Simulation summary

| crystal | case | functional | result |
|---|---|---|---|
| brannerite-type ThTi₂O₆ | T = 300 K | r²SCAN | κ_lat 3.9 W/mK; kL (no isotope scattering) 3.9 W/mK; lattice thermal conductivity at a grain size of 100 nm 2.6 W/mK; thermal diffusivity due to phonons 1.6 mm²/s; volumetric specific heat at constant volume 2.45 MJ/(m³ K); mode-heat-capacity-weighted average anharmonic linewidth as a percentage of frequency 6.5 |
| double perovskite Ca₂InNbO₆ | T = 600 K | r²SCAN | median mean free path of heat carriers 16 nm; median group velocity of heat-carrying phonons 3.5 km/s; median relaxation time τ of the heat carriers 3.2 ps |